DFT results

According to r²SCAN+rVV10 with HSE06 band edges, P63/mmc AuSn(10-11) on F-43m YNiSb(100) (remark: this method failed a lab check: a barrier's change between two metals on one substrate) has an electron barrier of 0.195 eV and a hole barrier of 0.206 eV.
At the r²SCAN+rVV10 with HSE06 band edges level, Pt3Sn(111) on top of rutile-type tin dioxide (110) shows an electron barrier of 0.202 eV.
At the r²SCAN+rVV10 with HSE06 band edges level, the P-3m1 tantalum hemicarbide (0001)/P4/nmm NaMgAs(101) contact, fit 4 (remark: this method failed a lab check: a barrier's change between two metals on one substrate) shows an electron barrier of 0.444 eV and a hole barrier of 1.31 eV.
At the r²SCAN+rVV10 with HSE06 band edges level, the Pm-3n V3Ge(100)/P-3m1 neodymium oxide (0001) contact, fit 2 (remark: this method failed a lab check: a barrier's change between two metals on one substrate; 4f levels left out) shows an electron barrier of 1.35 eV and a hole barrier of 3.92 eV.
At the r²SCAN+rVV10 with HSE06 band edges level, the arsenic(0001)–1L palladium disulfide interface (remark: this method failed a lab check: a barrier's change between two contacts, against spectra) shows an electron barrier of 0.513 eV and a hole barrier of 1.72 eV.
At the r²SCAN+rVV10 with HSE06 band edges level, the Fm-3m copper(100)/P4/nmm barium hydride iodide (001) contact (remark: this method failed a lab check: a barrier's change between two metals on one substrate) shows an electron barrier of 1.17 eV and a hole barrier of 2.32 eV.
At the r²SCAN with HSE06 band edges level, a Ru2Si/cadmium sulfide (000-1) stack (remark: this method failed a lab check: a barrier's change between two contacts on one III–V crystal; this method failed a lab check: a barrier's change between two nitrides or other such compounds on Si or Ge) shows an electron barrier of 1.04 eV and a hole barrier of 1.13 eV.
At the r²SCAN+rVV10 with HSE06 band edges level, the Fm-3m silver(111)/I-42m Zr3GeO8(101) contact (remark: this method failed a lab check: a barrier's change between two metals on one substrate) shows an electron barrier of 2.27 eV and a hole barrier of 3.45 eV.
At the r²SCAN+rVV10 with HSE06 band edges level, the P-42_1c Pd4Se(001)/Pm-3m lanthanum aluminate (100) contact, fit 2 (remark: this method failed a lab check: a barrier's change between two metals on one substrate) shows an electron barrier of 1.83 eV and a hole barrier of 3.03 eV.
According to r²SCAN+rVV10 with HSE06 band edges, platinum(001) on top of TiO2-ended cubic perovskite-type strontium titanate (001) has an electron barrier of 0.915 eV.
At the r²SCAN+rVV10 with HSE06 band edges level, the bismuth(0001)–1L germanium selenide interface (remark: this method failed a lab check: a barrier's change between two contacts, against spectra) shows an electron barrier of 0.986 eV and a hole barrier of 0.884 eV.
At the r²SCAN+rVV10 with HSE06 band edges level, the Fm-3m titanium nitride (100)/F-43m boron nitride (100) contact, fit 2 (remark: this method failed a lab check: a barrier's change between two metals on one substrate) shows an electron barrier of 2.41 eV and a hole barrier of 3.38 eV.
At the r²SCAN+rVV10 with HSE06 band edges level, R-3m PtTe(0001) on Fd-3m Ge(111), fit 2 (remark: this method failed a lab check: a barrier's change between two metals on one substrate) shows an electron barrier of 0.599 eV and a hole barrier of 0.0714 eV.
According to r²SCAN+rVV10 with HSE06 band edges, the Fm-3m silver(100)/Pnma tin sesquisulfide (001) contact (remark: this method failed a lab check: a barrier's change between two metals on one substrate) has an electron barrier of 0.313 eV and a hole barrier of 0.911 eV.
At the r²SCAN+rVV10 with HSE06 band edges level, the P6/mmm tantalum diboride (10-12)/Pbcm lead(II) oxide (100) contact, fit 2 (remark: this method failed a lab check: a barrier's change between two metals on one substrate) shows an electron barrier of 0.235 eV and a hole barrier of 2.66 eV.
According to r²SCAN+rVV10 with HSE06 band edges, Im-3m Nb(110) on F-43m InSb(110) (remark: this method failed a lab check: a barrier's change between two metals on one substrate) has an electron barrier of -0.459 eV and a hole barrier of 0.547 eV.